First-principles data

| Compound | System | Functional | Remark | Mean Born effective charge on Pr atoms [e] | Mean Born effective charge on Hf atoms [e] | Mean Born effective charge on O atoms [e] |
|---|---|---|---|---|---|---|
| praseodymium-doped tetragonal HfO₂ (space group P42/nmc) with Pr on 12.5% of its cation sites and compensating vacancies on 3.12% of its O sites | fully relaxed, single Hf₂₈Pr₄O₆₂ SQS | r2SCAN+rVV10 | the tetragonal cell is distorted, and is tetragonal only on average; the cell is held, and may deform if free | 4.17 | 5.22 | -2.63 |